Simulation summary

- Al5AsN2P2 (space group Imm2, orthorhombic): r²SCAN lowest optical phonon at the zone centre (negative if imaginary) 96.13 cm⁻¹
- SeTeZn2 (space group R-3m, rhombohedral): r²SCAN density of states within about 0.2 eV of the Fermi level 0.267 states/eV per atom, mean Fermi velocity 5.928 10⁵ m/s
- CsS2V (space group C2/c, monoclinic), under uniaxial strain of -3% in the [010] direction: r²SCAN net magnetic moment 0.00 μB/atom
- Cl3Cu (space group C2/m, monoclinic), -3.6% strain along the [001] axis, no transverse cell relaxation: rVV10 highest zone-centre vibration of the computed cell 278.0 cm⁻¹, largest spin moment on one atom 0.669 μB, energy relative to the unstrained cell 3.155 meV/atom, uniaxial stress, positive in tension -1.383 GPa
- Ga6HfMg (space group P4/mmm, tetragonal): GGA-PBEsol (remark: without LO-TO splitting) highest zone-center phonon frequency 242 cm-1
- Al2InP2Sb (space group P3m1, trigonal): GGA-PBEsol bulk modulus 62 GPa
- CaCsP (space group P4/nmm, tetragonal): optB88-vdW formation energy -1.06 eV/atom
- Cd2Gd2Ge4NiPt (space group C222, orthorhombic): SevenNet-l3i5 (machine-learned potential) transverse speed of sound in a polycrystal 1.536 km/s, elastic Debye temperature 191.7 K
- AgGeY2 (space group Amm2, orthorhombic), cell parameters taken from Y2AgSi: WC density of states within about 0.2 eV of the Fermi level 0.728 states/eV per atom, mean Fermi velocity 2.652 10⁵ m/s
- MoV2 (space group I4_1/amd, tetragonal): r²SCAN volume 14.2 Å³/atom
- BiCl6LiRb2 (space group Fm-3m, cubic): GGA-PBEsol formation energy -1.61 eV/atom
- Ca3MgSe4 (space group Pm-3m, cubic): PET-OMAD-S (machine-learned potential) volume 24.1 Å³/atom
- As2Cr3O2Sr2 (space group I-4m2, tetragonal): PBEsol+SOC net magnetic moment 0.36 μB/atom
- Be4S7SeZn4 (space group P3m1, trigonal): GGA-PBEsol formation energy -0.89 eV/atom
- AgAu2ISe3Te (space group Cm, monoclinic), under uniaxial strain of -1.5% in the [001] direction: HSE calculated band gap 1.45 eV
- SrSc2HfO6 (space group R-3): r²SCAN volume 15.1 Å³/atom
- Y2ZrZn3 (space group C2/m): r²SCAN+SOC volume 21.1 Å³/atom
- AlCu3 (space group I4/mmm, tetragonal): DFT-LDA formation energy -0.21 eV/atom; vs measured: AlCu3 (phase not stated): formation enthalpy -16.8 kcal/mol (298 K)
- La2PTe (space group R-3m, rhombohedral): GGA-PBEsol bulk modulus 69 GPa
- Bi2Br2STe (space group P3m1, trigonal): rVV10 (remark: without LO-TO splitting) highest zone-center phonon frequency 228 cm-1
- TiWAlC (space group P-3m1): mBEEF formation energy -0.40 eV/atom
- MoNb2Ru (space group P4/mmm, tetragonal): vdW-DF2 density of states within about 0.2 eV of the Fermi level 0.501 states/eV per atom, mean Fermi velocity 5.098 10⁵ m/s
- GaNb2PbSb2 (space group P-4m2, tetragonal), cell parameters taken from GeNb2GaSb2: GGA-PBEsol (remark: without LO-TO splitting) highest zone-center phonon frequency 261 cm-1
- CdPd2Pt (space group P4/mmm, tetragonal): GGA-PBEsol volume 15.6 Å³/atom
- BaLaNO (space group R3m): TM calculated smallest direct gap 0.862 eV
- AsF2S2Sb (space group Pmn2_1, orthorhombic): r²SCAN+D3(BJ) formation energy -1.11 eV/atom
- Al4N3P (space group P-43m), +0.75% biaxial strain in the (001) plane: r²SCAN energy relative to the unstrained cell 0.998 meV/atom, mean in-plane stress, positive in tension 1.781 GPa
- MgScCu2 (space group P63/mmc): GGA-PBEsol volume 16.3 Å³/atom
- Bi4La3Y (space group Cmmm, orthorhombic): r²SCAN formation energy -1.26 eV/atom
- SrCa2Au3 (space group P4/mmm), on the lattice of SrCa2Zn3: GGA-PBEsol resistivity times mean free path, ρλ (along c) 12.39 10⁻¹⁶ Ω m²
- Ni2Pt7 (space group P-31m, trigonal), 7.5 GPa: r²SCAN+rVV10 net magnetic moment 0.44 μB/atom
- Cd4S2SeTe (space group P-4m2, tetragonal): HSE formation energy -0.71 eV/atom